DFT results

Compound  Symmetry  Case  Functional  Cell volume per atom [Å3/atom]
YCo2Si2  I4/mmm  under 10 GPa  AM05  13.4
molybdenum diselenide  C2/m  biaxial ε∥ = +1.5%, (100) plane  rVV10  21.8
Mg2PdAl  P4/mmm  uniaxial [100] strain of -2.4%  LAK  17.2
Fe2Co3Ni2  R3m  -  SevenNet-0 (machine-learned potential)  10.3